When rhombohedral AlBiO3 (space group R3c) (under an applied pressure of 5 GPa) is calculated with PBEsol, the cell volume per atom is 10.7 Å³ per atom.
We ran PBE on a two-dimensional crystal of magnesium monoxide (MgO) and found that its maximum phonon frequency at Γ (simulation cell) is 633.8 1/cm.